At the DFT (r2SCAN) level, a Zn atom (neighbours O at 1.89, 1.94 and 2.07 Å; H at 1.71 Å; nearest metal Ga at 2.66 Å; 1.71 Å from the defect) at interstitial H (charge -1; as H on metal; nearest metals Zn at 1.7 Å, In at 1.8 Å, Zn at 2.9 Å, Ga at 3.2 Å and In at 3.4 Å) in amorphous InGaZnO4 (cooled at 270 K/ps) (remark: not checked against measurements; a learned potential made the glass; usually not the lowest form at this charge; includes a lasting rearrangement of the glass; without the cell's charged background, about 0.2 eV higher per unit of positive charge; with the core hole its sign may differ) shows an initial-state Zn 1s binding-energy shift (relative to its element's mean in the defect-free film) of 0.95 eV and an initial-state Zn 1s binding-energy shift (relative to the same atom without the defect) of 0.67 eV.

According to DFT (r2SCAN), a Zn atom (bonded to 4 O; to 5 O without the defect; 3.49 Å from the defect) at interstitial H (charge +1; as a hydroxyl; nearest metals Zn at 2.2 Å, Zn at 2.5 Å, Zn at 2.5 Å, In at 2.7 Å and Zn at 3.1 Å) in amorphous In-Ga-Zn oxide (In:Ga:Zn = 1:1:2) (remark: not checked against measurements; a learned potential made the glass; without the cell's charged background, about 0.2 eV higher per unit of positive charge; with the core hole its sign may differ) has an initial-state Zn 1s binding-energy shift (relative to its element's mean in the defect-free film) of 0.22 eV and an initial-state Zn 1s binding-energy shift (relative to the same atom without the defect) of 0.05 eV.

According to DFT (r2SCAN), a Zn atom (bonded to 4 O; 2.46 Å from the defect) at interstitial H (charge -1; as a hydroxyl; nearest metals Ga at 2.4 Å, In at 2.4 Å, Zn at 2.5 Å, Zn at 2.7 Å and In at 3.1 Å) in In-Ga-Zn oxide (amorphous, 2:2:1 metal atomic ratio) (remark: not checked against measurements; a learned potential made the glass; metals trap two of the electrons, and in HSE06 such forms are almost never as stable as charge +1; includes a lasting rearrangement of the glass; without the cell's charged background, about 0.2 eV higher per unit of positive charge; with the core hole its sign may differ) has an initial-state Zn 1s binding-energy shift (relative to its element's mean in the defect-free film) of 0.56 eV and an initial-state Zn 1s binding-energy shift (relative to the same atom without the defect) of 0.15 eV.

According to DFT (r2SCAN), a Zn atom (bonded to 5 O; 3.47 Å from the defect) at an O vacancy (charge +2; the missing O was bonded to 2 In and 1 Ga; nearest metals Ga at 2.4 Å, In at 2.6 Å, Ga at 3.2 Å, In at 3.3 Å and Zn at 3.4 Å) in amorphous In-Ga-Zn oxide (In:Ga:Zn = 3:1:2) (remark: not checked against measurements; a learned potential made the glass; without the cell's charged background, about 0.2 eV higher per unit of positive charge; with the core hole its sign may differ) has an initial-state Zn 1s binding-energy shift (relative to its element's mean in the defect-free film) of 0.06 eV and an initial-state Zn 1s binding-energy shift (relative to the same atom without the defect) of 0.17 eV.

According to DFT (r2SCAN), a Zn atom (bonded to 4 O; 3.66 Å from the defect) at interstitial H (charge +1; as a hydroxyl; nearest metals In at 2.5 Å, In at 2.7 Å, In at 2.8 Å, Zn at 2.8 Å and In at 2.9 Å) in In-Ga-Zn oxide (amorphous, 2:1:2 metal atomic ratio) (remark: not checked against measurements; a learned potential made the glass; includes a lasting rearrangement of the glass; without the cell's charged background, about 0.2 eV higher per unit of positive charge; with the core hole its sign may differ) has an initial-state Zn 1s binding-energy shift (relative to its element's mean in the defect-free film) of 0.17 eV and an initial-state Zn 1s binding-energy shift (relative to the same atom without the defect) of 0.12 eV.

According to DFT (r2SCAN), a Zn atom (neighbours O at 1.99, 2.02, 2.03, 2.16 and 2.16 Å; nearest metal Ga at 3.02 Å) in non-crystalline Ga-Zn oxide of metal composition Ga:Zn = 2:1 (quenched sample no. 1, free of defects) (remark: not checked against measurements; a learned potential made the glass) has an initial-state Zn 1s binding-energy shift (relative to its element's mean in the defect-free film) of -0.08 eV.

According to DFT (r2SCAN), a Zn atom (bonded to 4 O; 2.62 Å from the defect) at interstitial H (charge -1; as H on metal; nearest metals Zn at 1.7 Å, Zn at 1.8 Å, Zn at 2.4 Å, Zn at 2.6 Å and Zn at 2.6 Å) in In-Ga-Zn oxide (amorphous, 1:1:4 metal atomic ratio) (remark: not checked against measurements; a learned potential made the glass; usually not the lowest form at this charge; without the cell's charged background, about 0.2 eV higher per unit of positive charge; with the core hole its sign may differ) has an initial-state Zn 1s binding-energy shift (relative to its element's mean in the defect-free film) of -0.06 eV and an initial-state Zn 1s binding-energy shift (relative to the same atom without the defect) of -0.01 eV.

At the DFT (r2SCAN) level, a Zn atom (bonded to 4 O; 3.24 Å from the defect) at interstitial H (charge -1; as a hydroxyl; nearest metals Zn at 2.5 Å, Zn at 2.5 Å, In at 2.6 Å, In at 2.9 Å and In at 3.0 Å) in In-Ga-Zn oxide (amorphous, 4:2:3 metal atomic ratio) (remark: not checked against measurements; a learned potential made the glass; it may ionize in a larger cell; metals trap two of the electrons, and in HSE06 such forms are almost never as stable as charge +1; without the cell's charged background, about 0.2 eV higher per unit of positive charge; with the core hole its sign may differ) shows an initial-state Zn 1s binding-energy shift (relative to its element's mean in the defect-free film) of -0.23 eV and an initial-state Zn 1s binding-energy shift (relative to the same atom without the defect) of 0.24 eV.

According to DFT (r2SCAN), a Zn atom (bonded to 5 O; to 4 O without the defect; 2.32 Å from the defect) at interstitial H (charge +1; as a hydroxyl; nearest metals Zn at 2.3 Å, Ga at 2.5 Å, In at 2.7 Å, Zn at 2.8 Å and Ga at 3.0 Å) in In-Ga-Zn oxide (amorphous, 1:2:1 metal atomic ratio) (remark: not checked against measurements; a learned potential made the glass; includes a lasting rearrangement of the glass; without the cell's charged background, about 0.2 eV higher per unit of positive charge; with the core hole its sign may differ) has an initial-state Zn 1s binding-energy shift (relative to its element's mean in the defect-free film) of -0.15 eV and an initial-state Zn 1s binding-energy shift (relative to the same atom without the defect) of -0.25 eV.

According to DFT (r2SCAN), a Zn atom (bonded to 5 O; 3.80 Å from the defect) at an O vacancy (charge 0; the missing O was bonded to 3 In and 1 Ga; nearest metals In at 2.0 Å, In at 2.1 Å, In at 2.3 Å, Ga at 2.6 Å and In at 3.5 Å) in amorphous In-Ga-Zn oxide (In:Ga:Zn = 5:1:3) (remark: not checked against measurements; a learned potential made the glass; it may ionize in a larger cell; with the core hole its sign may differ) has an initial-state Zn 1s binding-energy shift (relative to its element's mean in the defect-free film) of -0.11 eV and an initial-state Zn 1s binding-energy shift (relative to the same atom without the defect) of 0.01 eV.

At the DFT (r2SCAN) level, a Zn atom (bonded to 4 O; 3.95 Å from the defect) at interstitial H (charge -1; as H on metal; nearest metals Zn at 1.7 Å, Zn at 1.9 Å, In at 2.5 Å, Zn at 2.6 Å and Zn at 2.7 Å) in non-crystalline In-Zn oxide of metal composition In:Zn = 1:5 (remark: not checked against measurements; a learned potential made the glass; usually not the lowest form at this charge; without the cell's charged background, about 0.2 eV higher per unit of positive charge; with the core hole its sign may differ) shows an initial-state Zn 1s binding-energy shift (relative to its element's mean in the defect-free film) of 0.21 eV and an initial-state Zn 1s binding-energy shift (relative to the same atom without the defect) of -0.01 eV.

At the DFT (r2SCAN) level, a Zn atom (bonded to 4 O; 3.54 Å from the defect) at an O vacancy (charge +2; the missing O was bonded to 2 Ga and 2 Zn; nearest metals Ga at 2.1 Å, Zn at 2.4 Å, Zn at 2.8 Å, Ga at 3.0 Å and Zn at 3.4 Å) in non-crystalline Ga-Zn oxide of metal composition Ga:Zn = 1:2 (remark: not checked against measurements; a learned potential made the glass; includes a lasting rearrangement of the glass; without the cell's charged background, about 0.2 eV higher per unit of positive charge; with the core hole its sign may differ) shows an initial-state Zn 1s binding-energy shift (relative to its element's mean in the defect-free film) of 0.39 eV and an initial-state Zn 1s binding-energy shift (relative to the same atom without the defect) of 0.31 eV.